Computed values

crystal  case  theory  remark  result
aminated monoclinic HfO2(001) with 3.8 × 10¹⁴ cm⁻² bridging NH2 and 3.8 × 10¹⁴ cm⁻² bridging OH  F atom (bonded to B; accepting an H bond from N, accepting an H bond from O) of intact adsorbed BF3, θ = 0.95 nm⁻²  r²SCAN on r²SCAN+rVV10 geometries  the surface is metastable, as it has a lower form  F Bader charge (ground state) -0.84 e; Bader charge on F in the core-hole state, including the charge of the hole -0.03 e; number of electrons gained by the adsorbate on core-hole formation from Bader analysis, which overestimates the charge transfer 0.15
GaAs(110) (clean surface)  F atom (in F5W; bonded to W; F-W 1.89 Å; one of 4 alike) of the adsorbed product of the step WF6 → WF5* + F*, θ = 0.74 nm⁻²  r²SCAN on r²SCAN+rVV10 geometries  the product may have lower forms; less sure, as electrons probably drifted into a level that the hole pulls down  Bader charge on F in the core-hole state, including the charge of the hole -0.01 e; number of electrons gained by the adsorbate on core-hole formation from Bader analysis, which overestimates the charge transfer 0.46
bare, unpassivated (0001) surface of the α polymorph of Al2O3  F atom (bonded to C; one of 2 alike) of intact adsorbed CF2, θ = 0.73 nm⁻²  r²SCAN on r²SCAN+rVV10 geometries  at best metastable, as a reacted form is lower  F Bader charge (ground state) -0.67 e
Ir(111) surface with a 1/4 ML (2×2) oxygen overlayer in fcc hollow sites  F atom (bonded to Ti, and to Ir of the surface; F-Ti 1.93 Å, F-surface Ir 2.14 Å) of intact adsorbed TiF4, θ = 0.98 nm⁻²  r²SCAN on r²SCAN+rVV10 geometries  partly dissociated, with a bond stretched by over 18%; a bond of the surface opens  F Bader charge (ground state) -0.67 e; Bader charge on F in the core-hole state, including the charge of the hole -0.03 e; number of electrons gained by the adsorbate on core-hole formation from Bader analysis, which overestimates the charge transfer 0.45